Computed values

At the optB88-vdW//rev-vdW-DF2 level, the reaction Ni(CH2CHCH2)(Cp)* → Ni(Cp)* + CH2CHCH2* on Al/Ni-terminated NiAl(110) precovered with 2.1 CH3CH(CH2)CH3 per nm² (lateral cell area: 0.94 nm²) (remark: the same calculation in rev-vdW-DF2 missed its lab check on clean surfaces' barriers; the path may rise further; only an estimate, as no saddle converged) shows an activation energy from the adsorbed reactant of 0.68 eV and an apparent activation barrier, referenced to the gas-phase reactant of -0.20 eV.
At the r2SCAN+rVV10//rev-vdW-DF2 level, the reaction Rh(EtCp)(cod)* → Rh(cod)* + (EtCp)* on Rh(111) precovered with 5.7 CO per nm² (1.57 nm² cell, cod: 1,5-cyclooctadiene) (remark: the same calculation in rev-vdW-DF2 missed its lab check on clean surfaces' barriers; the saddle is mainly another motion than the bond's breaking; the slab's lower magnetic state isn't used) shows an activation energy from the adsorbed reactant of 0.27 eV.